Task: estimate the r²SCAN+D3(BJ) result for a sheet of 1T-SnSe2 in P-3m1 (1 layer).
Answer: cleavage energy 0.29 J/m²

Q: What does DFT (PBEsol) give for a neutral tellurium-on-niobium antisite defect in hexagonal Nb3Te4 in P63/m (supercell of 28 atoms, under niobium-rich conditions)?
A: The formation energy is 3.10 eV.

Q: What does DFT-LDA give for a (100) film of IrO2 (about 11 Å thick)?
A: The density of states within about 0.2 eV of the Fermi level is 0.781 states/eV per atom.

Task: estimate the SevenNet-0 (machine-learned potential) result for rhombohedral Na5CuSb2 in R-3m.
Answer: shear modulus (Hill average) 3.24 GPa, Young's modulus (Hill average) 9.22 GPa, elastic constant C11 32.53 GPa, elastic constant C12 22.09 GPa, elastic constant C13 8.21 GPa and elastic constant C33 40.94 GPa

Task: estimate the PET-OMat-S+D3(BJ) (machine-learned potential) result for a freestanding sheet of monoclinic CuGaI4 in C2/m (2-layer slab).
Answer: cleavage energy 0.30 J/m²

Task: estimate the r2SCAN meta-GGA result for a (0001) slab of hexagonal V3S4 in P63/m (d_slab = 6.4 Å).
Answer: surface energy 0.93 J/m²

Q: What does RPBE give for Rb2CdHgF6 in Fm-3m?
A: The elastic Debye temperature is 242.2 K.

Q: What does DFT (PBEsol) give for a (001) slab of monoclinic Ni3Sn4 in C2/m (d_slab = 5.0 Å)?
A: The density of states within about 0.2 eV of the Fermi level is 0.707 states/eV per atom.

Task: estimate the DFT-LDA result for monoclinic PbGeSi in Cm.
Answer: density of states within about 0.4 eV of the Fermi level 0.131 states/eV per atom

Task: estimate the vdW-DF-cx result for the (110) surface of antifluorite Li2Te in Fm-3m (11.5 Å film) (remark: doubtful: it includes the strain energy of another functional's geometry).
Answer: surface energy 0.51 J/m²

Task: estimate the LAK result for Al3BP4 in P-43m.
Answer: energy of mixing from BP and AlP in the F-43m structure 178.6 meV/atom

Task: estimate the DFT (PBEsol) result for Li substituting for C in a sheet of C (3.12% Li) (remark: doubtful: the moment doesn't fit the electron count, so bands are partly filled on this k-mesh).
Answer: net spin moment of the cell 1.445 μB and largest spin moment on one atom 0.246 μB

Q: What does DFT (PBE) give for monoclinic AgCuO2 in C2/m (remark: doubtful)?
A: The formation energy is -0.37 eV per atom.

Task: estimate the MACE-MPA-0 (machine-learned potential) result for hexagonal Sc4InGa in P-6m2.
Answer: formation energy -0.42 eV per atom

Q: What does DFT (PBEsol) give for gallium substituting for tin (site 1 of 2) in tetragonal PbSn4Se5 in I4/mmm (12.5% Ga-doped)?
A: The computed gap between filled and empty levels is 0.000 eV.

Q: What does DFT-LDA give for a freestanding sheet of orthorhombic Sn2SSe in Pmc21 (3-layer slab) (remark: doubtful)?
A: The ionization potential is 4.71 eV.

Task: estimate the DFT (PBEsol) result for niobium substituting for hafnium (site 2 of 2) in monoclinic Hf4TiC5 in C2/m (1 out of 12).
Answer: substitution energy 0.45 eV

Task: estimate the rSCAN result for a neutral boron monovacancy in zincblende BP in F-43m (54 atoms/cell) (remark: doubtful).
Answer: net spin moment of the cell 0.163 μB and largest spin moment on one atom 0.016 μB

Q: What does DFT (PBEsol) give for monoclinic ZrTi3O8 in Pm?
A: The lattice constant a is 6.039 Å, the lattice constant b is 3.790 Å and the lattice constant c is 9.187 Å.

Q: What does r²SCAN+D3(BJ) give for a neutral tellurium monovacancy (next to 1 Bi and 2 Sb) in monoclinic BiSb3Te6 in Cm (30-site supercell, all Δμ = 0 relative to the elemental phases)?
A: The formation energy is 1.63 eV.

Q: What does DFT (PBE) give for the (10-10) surface of RuCo in P-3m1 (9.2 Å film)?
A: The mean distance to the nearest neighbour is 2.481 Å, the distance between the film's outermost nuclei is 7.626 Å and the shortest distance between two atoms is 2.400 Å.

Q: What does DFT (PBEsol) give for the (010) surface of PtAu3 in C2/m (8.5 Å film)?
A: The mean distance to the nearest neighbour is 2.754 Å, the distance between the film's outermost nuclei is 7.048 Å and the shortest distance between two atoms is 2.665 Å.

Task: estimate the PBE+D3(BJ) result for a (001) slab of monoclinic LiAgF4 in P21/c (d_slab = 12.1 Å).
Answer: electron affinity 8.03 eV

Q: What does MS2 give for germanium substituting for arsenic in rhombohedral SrAg4AsSb in R3m (1 out of 4)?
A: The density of states within about 0.4 eV of the Fermi level is 0.192 states/eV per atom.

Task: estimate the GLLB-SC result for a freestanding sheet of orthorhombic SnGeSe2 in Pmc21 (1L).
Answer: computed smallest direct gap 1.972 eV

Task: estimate the DFT (PBEsol) result for monoclinic YSc2InN4 in P2/m.
Answer: volume 12.3 Å³ per atom

Q: What does DFT (PBEsol) give for a (010) slab of orthorhombic SnS in Pnma (d_slab = 4.0 Å)?
A: The mean distance to the nearest neighbour is 2.551 Å, the distance between the film's outermost nuclei is 1.945 Å and the shortest distance between two atoms is 2.551 Å.

Task: estimate the DFT (PBE) result for germanium substituting for gallium in GaAs (1 out of 16).
Answer: lattice constant a 5.789 Å, mean distance from the doped site to its 4 nearest neighbours 2.537 Å and change in volume per atom 1.129 %

Task: estimate the DFT-LDA result for the (010) surface of WMoGeSi3 in Amm2 (4.6 Å film) (remark: doubtful: it includes the strain energy of another functional's geometry).
Answer: surface energy 2.32 J/m²

Q: What does SevenNet-l3i5 (machine-learned potential) give for Hg2SSe in P3m1 (remark: without LO-TO splitting)?
A: The highest zone-center phonon frequency is 226 cm⁻¹.

Q: What does MACE-MPA-0 (machine-learned potential) give for rhombohedral LuAlO3 in R3c?
A: The volume is 10.2 Å³ per atom.

Task: estimate the r2SCAN meta-GGA result for a freestanding sheet of monoclinic HfSnS2Se2 in Pm (1L) (remark: doubtful: it includes the strain energy of another functional's geometry).
Answer: formation energy -1.01 eV per atom